DFT results

formula & space group & system & functional & result \\
\hline
HfPd2Cu & - & (100) film, about 8 Å thick ({110} on the underlying tetragonal axes) & r²SCAN & work function 4.29 eV \\
Pb$_2$SnBr$_6$ & R-3m & $\mathrm{Pb_{Br}}^{0}$ defect (site 2 of 3), 36 atoms per supercell & r2SCAN+rVV10 & mean outward shift of the defect site's first shell of neighbours -0.021 Å; largest shift of a host atom 0.277 Å \\
ordered In$_{0.4}$Al$_{0.6}$Sb & I-4m2 & (100)-oriented surface, 4.5 Å slab & HSE06 & mean distance to the nearest neighbour 2.659 Å; distance between the film's outermost nuclei 3.446 Å; shortest distance between two atoms 2.608 Å \\
Pb$_4$Sn$_2$S$_3$Te$_3$ & P3m1 & $\mathrm{Ga_{Sn}}$ defect (next to 3 S and 3 Te), substitution level 1/6 & HSE06 & calculated widest gap near the Fermi level 0.386 eV; calculated gap between filled and empty levels 0.000 eV \\